Simulation summary

crystal  case  theory  remark  C 1s XPS chemical shift vs. gas-phase DMAI (its C bonded to 3 H and Al) [eV]  initial-state part of the C 1s shift (relative to C bonded to 3 H and Al in gaseous AlMe2(OiPr)) [eV]  screening part of the C 1s XPS binding-energy shift relative to C bonded to 3 H and one Al in gas-phase DMAI [eV]
am-SiO2 with a surface OH concentration of 4.1 per nm²  C atom (in C4H10AlO; bonded to 3 H and Al) of the adsorbed product of the step O-H* + AlMe2(OiPr) → O-AlMe(OiPr)* + CH4, surface coverage 0.69 nm⁻²  r2SCAN ΔSCF on r2SCAN+rVV10 geometries  not checked against measurements; one small patch, and a learned potential made the glass; the surface is metastable, as it has a lower form; the product may have lower forms  -0.46  0.05  -0.51